Computed values

formula  symmetry  theory  result
Cu1 Ir3 Si4 Y2  P-4m2, tetragonal  DFT-r2SCAN  NN Ir–Si separation 2.36 Å; NN Cu–Si separation 2.42 Å; NN Y–Ir separation 3.12 Å
Co1 Sb2 Ti6  P-62m, hexagonal  DFT-r2SCAN  NN Ti–Co separation 2.42 Å; NN Ti–Sb separation 2.82 Å
Au1 Fe2 Pd8  Immm, orthorhombic  DFT-r2SCAN  NN Fe–Pd separation 2.56 Å; shortest Pd–Pd bond length 2.67 Å; NN Pd–Au separation 2.73 Å
Ir3 La8 Se1 Te4  R-3m, rhombohedral  r²SCAN+rVV10  NN La–Ir separation 2.92 Å; NN La–Se separation 3.07 Å; NN La–Te separation 3.22 Å